Sc3Hf2ZrIr6 (No. 12); r²SCAN+SOC (remark: doubtful: it includes the strain energy of another functional's geometry); formation energy referenced to the Cmmm phases of ScHfIr2 and ScZrIr2 0.366 meV per atom